Calculated properties

formula  symmetry  case  method  result
Hf<sub>4</sub>N<sub>4</sub>PoTe  P2/c  -  HSEsol  formation energy -1.58 eV/atom
TiO2  C2/m  (110) surface  the study of adsorption in HSE06 (starting from r2SCAN's structures)  adsorption energy of H by HSE06 -0.01 eV